Simulation summary

α-cristobalite SiO2(101) with 4.9 single silanols per nm², reaction Zr-O-H* + InMe3 → Zr-O-InMe2* + CH4 (next cycle's ligand exchange; following O-H* + ZrCl4 → O-ZrCl3* + HCl and then O-ZrCl3* + H2O → O-ZrCl2(OH)* + HCl and then O-ZrCl2(OH)* + H2O → O-ZrCl(OH)2* + HCl and then O-ZrCl(OH)2* + H2O → O-Zr(OH)3* + HCl; the grafted Zr is bonded to one O and one OH of the surface), 1.63 nm² cell by transition-state theory on RPBE//r2SCAN+rVV10 (remark: r2SCAN+rVV10 missed its lab check on barriers) → log10(r/s⁻¹) per free site from the gas at 1 Torr and 100 °C -11.7, log10(r/s⁻¹) per free site from the gas at 1 Torr and 200 °C -9.4, log10(r/s⁻¹) per free site from the gas at 1 Torr and 300 °C -7.9, log10(r/s⁻¹) per free site from the gas at 1 Torr and 400 °C -6.8